Calculated properties

## MgBe2N2 [No. 164]
hybrid DFT (HSE06) results
calculated smallest valence-to-conduction band separation at the same k-point: 6.63 eV
density: 3.11 g/cm3
decomposition energy (negative if stable): -96 meV per atom

## chalcopyrite MgGeP2
AFQMC on the volume (against r2SCAN) results
auxiliary-field quantum Monte Carlo correction to the volume: -1.0 %

## Sr3NiTaO7 [Cmcm]
r2SCAN+U results
remark: the magnetic order is undecided
total magnetic moment per atom: 0.0 μ_B/atom

## LiAgHgO2 [No. 9]
DFT (r2SCAN) results
total magnetic moment per atom: 0.0 μ_B/atom

## FeV2Se4 [No. 10]
DFT (r2SCAN) results
total magnetic moment per atom: 0.0 μ_B/atom

## BePdF6 [No. 85]
hybrid DFT (HSE06) results
calculated smallest valence-to-conduction band separation at the same k-point: 2.67 eV

## La2Si2Sb [No. 166]
DFT (r2SCAN) results
volume: 27 Å3/atom

## HS2O3Cl3 [No. 1]
r2SCAN+rVV10 results
density: 2.11 g/cm3
decomposition energy (negative if stable): 233 meV per atom
E_coh: 2.95 eV per atom